## SiH3CH2CHCH2 adsorbed on the (111) facet of NiSi2 with Si as the terminating layer
r²SCAN+rVV10//rev-vdW-DF2 results
remark: the same calculation in rev-vdW-DF2 missed its lab check on binding energies
harmonic free energy of adsorption at 10 Pa (200 °C): 0.18 eV
harmonic free energy of adsorption at 10 Pa (300 °C): 0.46 eV
harmonic free energy of adsorption at 10 Pa (400 °C): 0.75 eV

## CH3I on the Ru/Si-terminated CsCl-type RuSi(110) surface
r²SCAN+rVV10//rev-vdW-DF2 results
remark: the same calculation in rev-vdW-DF2 missed its lab check on binding energies
harmonic free energy of adsorption at 10 Pa (200 °C): 0.19 eV
harmonic free energy of adsorption at 10 Pa (300 °C): 0.42 eV
harmonic free energy of adsorption at 10 Pa (400 °C): 0.64 eV

## AlCpI2 adsorbed on Al-terminated γ-TiAl(110)
r²SCAN+rVV10//rev-vdW-DF2 results
remark: the same calculation in rev-vdW-DF2 missed its lab check on binding energies; some starts fell apart, so it may be short-lived; the slab's lower magnetic state isn't used
harmonic free energy of adsorption at 10 Pa (200 °C): -0.53 eV
harmonic free energy of adsorption at 10 Pa (300 °C): -0.26 eV
harmonic free energy of adsorption at 10 Pa (400 °C): 0.02 eV

## C2H6 adsorbed on Si/Ti-terminated C54-TiSi2(131) (axes a < b < c)
optB88-vdW//rev-vdW-DF2 results
remark: the same calculation in rev-vdW-DF2 missed its lab check on binding energies
harmonic free energy of adsorption at 10 Pa (200 °C): 0.45 eV
harmonic free energy of adsorption at 10 Pa (300 °C): 0.66 eV
harmonic free energy of adsorption at 10 Pa (400 °C): 0.86 eV

## IrF6 on the silicon-terminated IrSi(011) surface, Miller index referred to axes b < a < c
r²SCAN+rVV10//rev-vdW-DF2 results
remark: the same calculation in rev-vdW-DF2 missed its lab check on binding energies
harmonic free energy of adsorption at 10 Pa (200 °C): -3.66 eV
harmonic free energy of adsorption at 10 Pa (300 °C): -3.42 eV
harmonic free energy of adsorption at 10 Pa (400 °C): -3.18 eV

## SiI2(CH3)2 adsorbed on Mo(110)
r²SCAN+rVV10//rev-vdW-DF2 results
remark: the same calculation in rev-vdW-DF2 missed its lab check on binding energies; some starts fell apart, so it may be short-lived
harmonic free energy of adsorption at 10 Pa (200 °C): -0.34 eV
harmonic free energy of adsorption at 10 Pa (300 °C): -0.09 eV
harmonic free energy of adsorption at 10 Pa (400 °C): 0.16 eV

## atomic Cl adsorbed on N-terminated ε-TaN(10-11)
optB88-vdW//rev-vdW-DF2 results
remark: the same calculation in rev-vdW-DF2 missed its lab check on binding energies
harmonic free energy of adsorption at 10 Pa (200 °C): -3.79 eV
harmonic free energy of adsorption at 10 Pa (300 °C): -3.58 eV
harmonic free energy of adsorption at 10 Pa (400 °C): -3.38 eV

## CH2CO adsorbed on Ni(111)
r²SCAN+rVV10//rev-vdW-DF2 results
remark: the same calculation in rev-vdW-DF2 missed its lab check on binding energies
harmonic free energy of adsorption at 10 Pa (200 °C): -0.35 eV
harmonic free energy of adsorption at 10 Pa (300 °C): -0.08 eV
harmonic free energy of adsorption at 10 Pa (400 °C): 0.18 eV

## C2H6 adsorbed on Ir(211)
r²SCAN+rVV10//rev-vdW-DF2 results
remark: the same calculation in rev-vdW-DF2 missed its lab check on binding energies
harmonic free energy of adsorption at 10 Pa (200 °C): 0.43 eV
harmonic free energy of adsorption at 10 Pa (300 °C): 0.64 eV
harmonic free energy of adsorption at 10 Pa (400 °C): 0.84 eV

## SiF2 adsorbed on the (110) facet of Mo5Si3 with Si as the terminating layer
r²SCAN+rVV10//rev-vdW-DF2 results
remark: the same calculation in rev-vdW-DF2 missed its lab check on binding energies
harmonic free energy of adsorption at 10 Pa (200 °C): -1.32 eV
harmonic free energy of adsorption at 10 Pa (300 °C): -1.06 eV
harmonic free energy of adsorption at 10 Pa (400 °C): -0.82 eV

## Al(CH3CH(CH2)CH3)I2 adsorbed on Al-terminated Al3Ti(110)
r²SCAN+rVV10//rev-vdW-DF2 results
remark: the same calculation in rev-vdW-DF2 missed its lab check on binding energies; an adsorbate has partly split; some starts fell apart, so it may be short-lived
harmonic free energy of adsorption at 10 Pa (200 °C): -0.78 eV
harmonic free energy of adsorption at 10 Pa (300 °C): -0.50 eV
harmonic free energy of adsorption at 10 Pa (400 °C): -0.21 eV

## CH3NCCH2 adsorbed on the ScSi (010) face terminated by scandium and silicon (c axis shortest, b axis longest)
r²SCAN+rVV10//rev-vdW-DF2 results
remark: the same calculation in rev-vdW-DF2 missed its lab check on binding energies
harmonic free energy of adsorption at 10 Pa (200 °C): -1.53 eV
harmonic free energy of adsorption at 10 Pa (300 °C): -1.24 eV
harmonic free energy of adsorption at 10 Pa (400 °C): -0.96 eV

## Ru(MeCp)2 adsorbed on Ru(0001)
rev-vdW-DF2 results
remark: this method missed its lab check on binding energies
harmonic free energy of adsorption at 10 Pa (200 °C): -0.01 eV
harmonic free energy of adsorption at 10 Pa (300 °C): 0.26 eV
harmonic free energy of adsorption at 10 Pa (400 °C): 0.52 eV

## AlClF2 adsorbed on Al/Ni-terminated NiAl(110)
rev-vdW-DF2 results
remark: this method missed its lab check on binding energies
harmonic free energy of adsorption at 10 Pa (200 °C): -0.58 eV
harmonic free energy of adsorption at 10 Pa (300 °C): -0.31 eV
harmonic free energy of adsorption at 10 Pa (400 °C): -0.05 eV

## CH3CHCHC(CH3)O adsorbed on the (111) facet of CoSi2 with Si as the terminating layer
rev-vdW-DF2 results
remark: this method missed its lab check on binding energies
harmonic free energy of adsorption at 10 Pa (200 °C): -0.15 eV
harmonic free energy of adsorption at 10 Pa (300 °C): 0.16 eV
harmonic free energy of adsorption at 10 Pa (400 °C): 0.46 eV

## (111)-oriented Al3Sc with Al(CH3CH(CH2)CH3)2Br adsorbed on its Al/Sc-terminated surface
r²SCAN+rVV10//rev-vdW-DF2 results
remark: the same calculation in rev-vdW-DF2 missed its lab check on binding energies
harmonic free energy of adsorption at 10 Pa (200 °C): -0.52 eV
harmonic free energy of adsorption at 10 Pa (300 °C): -0.22 eV
harmonic free energy of adsorption at 10 Pa (400 °C): 0.08 eV

## H2O adsorbed on Cu(111)
optB88-vdW//rev-vdW-DF2 results
remark: the same calculation in rev-vdW-DF2 missed its lab check on binding energies
harmonic free energy of adsorption at 10 Pa (200 °C): 0.68 eV
harmonic free energy of adsorption at 10 Pa (300 °C): 0.87 eV
harmonic free energy of adsorption at 10 Pa (400 °C): 1.06 eV

## SiI3CH3 adsorbed on the (10-12) facet of NbSi2 with Si as the terminating layer
optB88-vdW//rev-vdW-DF2 results
remark: the same calculation in rev-vdW-DF2 missed its lab check on binding energies; an adsorbed state has a lower form, perhaps behind a barrier
harmonic free energy of adsorption at 10 Pa (200 °C): 0.52 eV
harmonic free energy of adsorption at 10 Pa (300 °C): 0.79 eV
harmonic free energy of adsorption at 10 Pa (400 °C): 1.05 eV

## CH3CH2CHCH2 adsorbed on the Rh(211) surface
RPBE//rev-vdW-DF2 results
remark: the same calculation in rev-vdW-DF2 missed its lab check on binding energies
harmonic free energy of adsorption at 10 Pa (200 °C): 0.60 eV
harmonic free energy of adsorption at 10 Pa (300 °C): 0.87 eV
harmonic free energy of adsorption at 10 Pa (400 °C): 1.14 eV

## HI* on the Ni-terminated δ-Ni2Si(100) surface (axes b < a < c)
r²SCAN+rVV10//rev-vdW-DF2 results
remark: the same calculation in rev-vdW-DF2 missed its lab check on binding energies
harmonic free energy of adsorption at 10 Pa (200 °C): 0.19 eV
harmonic free energy of adsorption at 10 Pa (300 °C): 0.40 eV
harmonic free energy of adsorption at 10 Pa (400 °C): 0.61 eV

## Al(CH3CH(CH2)CH3)I2 adsorbed on Al-terminated θ-CuAl2(001)
optB88-vdW//rev-vdW-DF2 results
remark: the same calculation in rev-vdW-DF2 missed its lab check on binding energies
harmonic free energy of adsorption at 10 Pa (200 °C): -0.81 eV
harmonic free energy of adsorption at 10 Pa (300 °C): -0.52 eV
harmonic free energy of adsorption at 10 Pa (400 °C): -0.24 eV

## SiHI3 adsorbed on the (10-12) facet of TaSi2 with Si as the terminating layer
r²SCAN+rVV10//rev-vdW-DF2 results
remark: the same calculation in rev-vdW-DF2 missed its lab check on binding energies
harmonic free energy of adsorption at 10 Pa (200 °C): 0.68 eV
harmonic free energy of adsorption at 10 Pa (300 °C): 0.94 eV
harmonic free energy of adsorption at 10 Pa (400 °C): 1.21 eV

## adsorbed CH3CCH on silicon-terminated MoSi2(10-11) (hexagonal polymorph)
rev-vdW-DF2 results
remark: this method missed its lab check on binding energies
harmonic free energy of adsorption at 10 Pa (200 °C): -1.23 eV
harmonic free energy of adsorption at 10 Pa (300 °C): -0.95 eV
harmonic free energy of adsorption at 10 Pa (400 °C): -0.68 eV

## H2O adsorbed on RhSi(011) (MnP type, b < a < c setting) with Si termination
optB88-vdW//rev-vdW-DF2 results
remark: the same calculation in rev-vdW-DF2 missed its lab check on binding energies
harmonic free energy of adsorption at 10 Pa (200 °C): 0.47 eV
harmonic free energy of adsorption at 10 Pa (300 °C): 0.69 eV
harmonic free energy of adsorption at 10 Pa (400 °C): 0.91 eV

## AlH2Br adsorbed on the W(110) surface
r²SCAN+rVV10//rev-vdW-DF2 results
remark: the same calculation in rev-vdW-DF2 missed its lab check on binding energies; some starts fell apart, so it may be short-lived
harmonic free energy of adsorption at 10 Pa (200 °C): -2.60 eV
harmonic free energy of adsorption at 10 Pa (300 °C): -2.35 eV
harmonic free energy of adsorption at 10 Pa (400 °C): -2.10 eV

## AlCl2I on the Al/Rh-terminated (110) surface of RhAl
rev-vdW-DF2 results
remark: this method missed its lab check on binding energies; a pose with a barely broken bond is lower; some starts fell apart, so it may be short-lived
harmonic free energy of adsorption at 10 Pa (200 °C): -1.10 eV
harmonic free energy of adsorption at 10 Pa (300 °C): -0.84 eV
harmonic free energy of adsorption at 10 Pa (400 °C): -0.59 eV

## SiH3I on the Co/Si-terminated (100) surface of CoSi
RPBE//rev-vdW-DF2 results
remark: the same calculation in rev-vdW-DF2 missed its lab check on binding energies; some starts fell apart, so it may be short-lived
harmonic free energy of adsorption at 10 Pa (200 °C): 0.15 eV
harmonic free energy of adsorption at 10 Pa (300 °C): 0.40 eV
harmonic free energy of adsorption at 10 Pa (400 °C): 0.66 eV

## SiHI3 adsorbed on Ni/Si-terminated NiSi(111)
rev-vdW-DF2 results
remark: this method missed its lab check on binding energies
harmonic free energy of adsorption at 10 Pa (200 °C): 0.49 eV
harmonic free energy of adsorption at 10 Pa (300 °C): 0.76 eV
harmonic free energy of adsorption at 10 Pa (400 °C): 1.02 eV

## cyclic CH2CH2CH2CH2CHCH adsorbed on the Co(0001) surface
r²SCAN+rVV10//rev-vdW-DF2 results
remark: the same calculation in rev-vdW-DF2 missed its lab check on binding energies
harmonic free energy of adsorption at 10 Pa (200 °C): -0.03 eV
harmonic free energy of adsorption at 10 Pa (300 °C): 0.24 eV
harmonic free energy of adsorption at 10 Pa (400 °C): 0.51 eV

## CH3CH2CH2CH3 adsorbed on Al/Ir-terminated IrAl(110)
rev-vdW-DF2 results
remark: this method missed its lab check on binding energies
harmonic free energy of adsorption at 10 Pa (200 °C): 0.69 eV
harmonic free energy of adsorption at 10 Pa (300 °C): 0.92 eV
harmonic free energy of adsorption at 10 Pa (400 °C): 1.15 eV

## Si2H6/TiSi(210) (Si termination, lattice parameters b < c < a)
RPBE//rev-vdW-DF2 results
remark: the same calculation in rev-vdW-DF2 missed its lab check on binding energies; an adsorbate has partly split
harmonic free energy of adsorption at 10 Pa (200 °C): 0.51 eV
harmonic free energy of adsorption at 10 Pa (300 °C): 0.79 eV
harmonic free energy of adsorption at 10 Pa (400 °C): 1.06 eV

## SiF3N(CH3)2 on the silicon-terminated PtSi(011) surface, Miller index referred to axes b < a < c
optB88-vdW//rev-vdW-DF2 results
remark: the same calculation in rev-vdW-DF2 missed its lab check on binding energies
harmonic free energy of adsorption at 10 Pa (200 °C): 0.55 eV
harmonic free energy of adsorption at 10 Pa (300 °C): 0.83 eV
harmonic free energy of adsorption at 10 Pa (400 °C): 1.11 eV